Simulation summary

| formula | symmetry | functional | result |
|---|---|---|---|
| MgCr2B6 | Immm, #71 | r2SCAN | density 4.04 g/cm³; cohesive energy 5.33 eV/atom; states at Fermi level 0.41 per eV per atom |
| Na4BiNiO6 | C2 | r²SCAN+U | density 5.39 g/cm³; energy above competing phases 24 meV/atom |
| NaMnF4 | C2/m, #12 | r2SCAN | density 3.31 g/cm³; energy above competing phases 20 meV/atom; cohesive energy 4.24 eV/atom |
| ordered BeTe0.75Se0.25 | P-4m2, #115 | r2SCAN | density 4.87 g/cm³; energy above competing phases 28 meV/atom; cohesive energy 3.62 eV/atom |